Simulation summary

Compound; Symmetry; System; Functional; Result
CrRh4; I4/m; -1% uniaxial strain along [100]; DFT-PBEsol; lowest Γ-point phonon frequency excluding acoustic modes (imaginary reported as negative) 166.2 cm⁻¹
Mg3Pd6Ag2Au; C2/m; (001) in-plane biaxial strain of +1.6%, no out-of-plane cell relaxation; SevenNet-l3i5 (machine-learned potential); lowest Γ-point phonon frequency excluding acoustic modes (imaginary reported as negative) 56.24 cm⁻¹
MgAg2GeS4; P-42m; -; DFT-PBEsol; "lowest Γ-point phonon frequency excluding acoustic modes (imaginary reported as negative) 26.11 cm⁻¹; directionally averaged lattice thermal conductivity κL at 300 K 1.375 W/m·K; κL perpendicular to c at 300 K 1.542 W/m·K; mean phonon thermal conductivity κph at 300 K, excluding phonon-isotope scattering 1.383 W/m·K"
WCu2; P6/mmm; lattice parameters set to TiCu2 values; EAM (force field); lowest Γ-point phonon frequency excluding acoustic modes (imaginary reported as negative) -37.12 cm⁻¹